Calculated properties

DFT-r2SCAN gives HgTl$_5$Te$_2$ (I4/mcm) an enthalpy of formation of -0.24 eV/atom.
DFT-r2SCAN predicts that the (110) facet of Y$_2$CuGe$_4$O$_{12}$ (P-1) has a surface energy σ of 0.80 J/m^2.
r2SCAN+rVV10 predicts that Y$_6$CN$_2$ (C2/m) has a V/N of 21.6 Å3/atom.
r2SCAN, from the optical spectrum gives MnFe4Ga (P-3m1) a free-carrier plasma energy of 4.94 eV.